Crystal  Functional  Valence band lineup (La2Zr2O7 measured from ZnTe) [eV]  Conduction band lineup (La2Zr2O7 measured from ZnTe) [eV]
Fd-3m La2Zr2O7(110) on F-43m ZnTe(110)  r2SCAN+rVV10 with HSE06 band edges  -2.31  1.20